First-principles data

When ordered In0.2Ga0.8As (I-4m2) (under biaxial strain of -3% in the (110) plane, other dimensions fixed) is calculated with DFT-PBEsol, the hole mass (harmonic mean over directions) is 0.081 m_e, the energy relative to the unstrained cell is 22.27 meV/atom and the mean in-plane stress, positive in tension is -5.218 GPa.
We ran r2SCAN+D4 on ordered In0.5Ga0.5S (R3m) and found that its hole mass (harmonic mean over directions) is 0.351 m_e.
We ran DFT-PBEsol on In2AlN3 (P-3m1) (+2.4% uniaxial strain along [11-20]) and found that its hole mass (harmonic mean over directions) is 0.621 m_e, its energy relative to the unstrained cell is 5.040 meV/atom and its uniaxial stress, positive in tension is 6.062 GPa.
We ran DFT-PBE on GeSi4C5 (I-4m2) (+2.4% biaxial strain in the (001) plane, other dimensions held) (remark: doubtful) and found that its hole mass (harmonic mean over directions) is 0.531 m_e.